O interstitial at SiO2/polar Al0.25Ga0.75N interfaces, 2.4 Å into the Al0.25Ga0.75N from interface 2, the N face, (000-1), of Al0.25Ga0.75N against SiO2, bonded to 2 Al + 2 Ga at charge +2, bonded to 2 Al + 1 Ga at charge -2 / hybrid DFT (HSE06) (remark: one site in one model) / M_tot (spin) for charge state 0 0.00 μB / O–N bond length, the shortest bond of the O atom, in charge state 0 1.452 Å / intrinsic atomic orbital (IAO) partial charge of O in charge state 0 -0.54 e
interstitial H near the interface of SiO2 on 4H-SiC(1-100), 1.8 Å into the amorphous SiO2 from interface 2, bonded to 1 O at charge +1, bonded to 1 C at charge -1 / hybrid DFT (HSE06) (remark: one site in one model) / M_tot (spin) for charge state +1 0.00 μB / H–O bond length, the shortest bond of the H atom, in charge state +1 1.021 Å / intrinsic atomic orbital (IAO) partial charge of H in charge state +1 0.39 e